First-principles data

| formula | symmetry | functional | result |
|---|---|---|---|
| PdSb2O6 | P42/mnm | r²SCAN | heat of formation -1.23 eV/atom |
| platinum diselenide (PtSe2) | R-3m | HSE06 + spin-orbit coupling | ratio of a-axis electrical conductivity to relaxation time at 600 K without doping 0.010 ×10¹⁸ per Ω m s; ratio of a-axis electrical conductivity to relaxation time at 900 K without doping 0.22 ×10¹⁸ per Ω m s; intrinsic c-axis conductivity per unit relaxation time (σ_c/τ) at T = 600 K 0.013 ×10¹⁸ per Ω m s; intrinsic c-axis conductivity per unit relaxation time (σ_c/τ) at T = 900 K 0.24 ×10¹⁸ per Ω m s |